Computed values

| formula | symmetry | case | theory | remark | result | measured |
|---|---|---|---|---|---|---|
| Nb3Te | Pm-3n | Mg substituting for Nb, 1 in 24 | r2SCAN+SOC | - | ΔE_sub 1.55 eV | - |
| PdCu5 | Cmmm | (100) surface, 7.3 Å film | r²SCAN | - | mean nearest-neighbour distance 2.492 Å; slab thickness d between the centres of the outermost atoms 5.582 Å; minimum interatomic distance 2.455 Å | - |
| La₃Te₂S (101̄0) | #164 | 11.2-Å-thick slab | GGA-PBEsol | - | density of states N(E) averaged over approximately EF ± 0.2 eV 0.883 states/eV per atom | - |
| Cu2SiSeTe2 | Cmc21 | - | PET-OMAD-S (machine-learned potential) | - | formation energy per atom -0.09 eV per atom | - |
| Ba₃In₅ | #194 | neutral vacant barium site (VBa) (14-fold site), calculated in a cell of 32 atoms | r2SCAN+SOC | - | density of states N(E) averaged over approximately EF ± 0.4 eV 0.508 states/eV per atom | - |
| IrNi₂ | #139 | - | HSE | - | formation energy per atom 0.22 eV per atom | - |
| Nb2CoPtGe2 | Pmc21 | - | GGA-PBEsol | - | density of states N(E) averaged over approximately EF ± 0.4 eV 0.609 states/eV per atom; enthalpy of mixing ΔH_mix from the Pnma end members NbCoGe and NbPtGe -4.713 meV atom⁻¹ | - |
| Mg₄Pd₃In | #123 | tin-on-magnesium substitution (SnMg), sublattice concentration 1/16 | HSE | - | density of states N(E) averaged over approximately EF ± 0.4 eV 0.285 states/eV per atom | - |
| ordered Na₀.₅Li₀.₅S | #119 | - | HSE | doubtful | direction-averaged hole mass mh (harmonic mean) 0.916 m₀ | - |
| Sc4Ir3Ag | R-3m | (11-20) surface, 9.1 Å film | HSE | doubtful: it includes the strain energy of another functional's geometry | surface energy per unit area 1.62 J m-2 | - |
| ordered In₀.₇₅Al₀.₂₅As₀.₂₅Sb₀.₇₅ | #156 | zinc-on-aluminum substitution (ZnAl), sublattice concentration 1/4 | DFT-LDA | - | density of states N(E) averaged over approximately EF ± 0.4 eV 0.165 states/eV per atom | - |
| Pt₂Al₃ | #164 | lithium-on-platinum substitution (LiPt), sublattice concentration 1/12 | GGA-PBEsol | - | density of states N(E) averaged over approximately EF ± 0.4 eV 0.206 states/eV per atom | - |
| LaCu₂F₆ (110) | #12 | 14.7-Å-thick slab | GGA-PBEsol | doubtful: this method may have relaxed the cell to another structure than the given one | VBM depth below vacuum 5.31 eV | - |
| MgBi₂Te₄ | #166 | isolated sheet, 1L | r2SCAN+D3(BJ) | - | direction-averaged hole mass mh (harmonic mean) 0.443 m₀ | - |
| MgScHfFe (110) | #99 | 10.8-Å-thick slab | r²SCAN | - | mean nearest-neighbour distance 2.684 Å; slab thickness d between the centres of the outermost atoms 9.124 Å; minimum interatomic distance 2.425 Å | - |
| HfRuNiZn | #47 | - | GGA-PBEsol | - | formation energy per atom -0.44 eV per atom | - |
| MgSc₂N (112̄0) | #194 | 4.8-Å-thick slab | HSE | doubtful: it includes the strain energy of another functional's geometry | surface energy per unit area 1.41 J m-2 | - |
| ordered Ta₀.₇₅Nb₀.₂₅P (100) | #44 | 4.9-Å-thick slab | r²SCAN | - | density of states N(E) averaged over approximately EF ± 0.2 eV 0.814 states/eV per atom | - |
| HMnCl₃ | - | indium-on-manganese substitution (InMn) in a sheet, sublattice concentration 1/6 | r²SCAN | not the ground state | net spin magnetization integrated over the cell 26 μB; maximum atom-resolved spin moment 4.559 μB | - |
| MgYCu | #57 | indium-on-magnesium substitution (InMg), sublattice concentration 1/8 | r2SCAN+SOC | - | ΔE_sub -0.89 eV | - |
| Sn₂GeSi₉ | #25 | neutral vacant germanium site (VGe), calculated in a cell of 48 atoms | HSE | - | computed E_gap (HOMO-LUMO) 0.000 eV | - |
| stibnite Sb2S3 | Pnma | Si substituting for Sb (3-fold site), 1 in 16 | HSE06+D3(BJ) | - | computed widest band gap in the vicinity of the Fermi level 1.289 eV; computed E_gap (HOMO-LUMO) 1.289 eV; net spin magnetization integrated over the cell 1 μB; maximum atom-resolved spin moment 0.255 μB | undoped Sb2S3 (stibnite, Pnma): band gap = 1.72 eV |
| HgGePAs | #9 | - | MACE-MPA-0 (machine-learned potential) | - | bulk modulus K 56 GPa | - |
| high-temperature hexagonal barium aluminate | - | arsenic-on-oxygen substitution (AsO) (5-fold site), sublattice concentration 1/24 | vdW-DF2 | doubtful: it includes the strain energy of another functional's geometry | ΔE_sub 7.37 eV | - |